First-principles data

According to LAK on r2SCAN geometries, a Zn atom (bonded to 4 O; 3.67 Å from the defect) at interstitial H (charge +1; as a hydroxyl; nearest metals In at 2.6 Å, In at 2.6 Å, Zn at 3.7 Å, Zn at 3.7 Å and Zn at 3.8 Å) in low-density non-crystalline InGaZnO4 (mass density 4.75 g/cm³) (remark: such values missed their lab check; a learned potential made the glass) has a ⁶⁷Zn quadrupole coupling C_Q (eQV_zz/h) of -16.3 MHz.